DFT results

1. GeSi<sub>3</sub> in P2/m, #10: DFT-LDA bulk elastic modulus 91 GPa
2. PbCdCa in P-62m, #189, [1-100] axis strained uniaxially by +1%: DFT (PBEsol) average transverse strain -0.297 %
3. NiPtGeSi in Pmn2<sub>1</sub>, #31: revTPSS (remark: doubtful: it includes the strain energy of another functional's geometry) E<sub>form</sub> -0.52 eV/atom
4. B2 CoAl in Pm-3m, #221: DFT (PBEsol) cell volume per atom 11.2 Å³ per atom
5. VTa<sub>3</sub>N<sub>4</sub>O<sub>4</sub> in Cm, #8, [010] axis strained uniaxially by +3%: RPBE cell volume per atom 13.6 Å³ per atom
6. Ba2AlNbO6 in P4/mmm, on the lattice of Pb2AlNbO6: DFT (PBEsol) computed bandgap 0.24 eV
7. AlCdCuO<sub>3</sub> in P3m1, #156: r2SCAN meta-GGA mass density 6.570 g/cm^3, average nearest-neighbour interatomic distance 2.052 Å, lattice constant a 2.952 Å, unit-cell parameter c 8.405 Å, average Al-site bond length (6 nearest neighbors) 1.957 Å
8. TaGa in P4/mmm: PET-OMat-S (machine-learned potential) cell volume per atom 16.7 Å³ per atom
9. ReMoS<sub>2</sub>Se<sub>2</sub> in P-6m2, #187, -0.5% biaxial strain parallel to (0001): PBE+D3(BJ) cell volume per atom 17.9 Å³ per atom
10. GeSnSe<sub>4</sub>, two-dimensional crystal: DFT (PBEsol) ionisation energy 5.73 eV
11. Ga<sub>2</sub>NSb in P3m1, #156: DFT (PBE) Fermi velocity averaged over the Fermi surface 5.018 10⁵ m/s
12. GeSi<sub>2</sub>O<sub>6</sub> in C2, #5: PBE+D3(BJ) (remark: doubtful) hole effective mass m<sub>h</sub>* harmonically averaged over directions 3.330 mₑ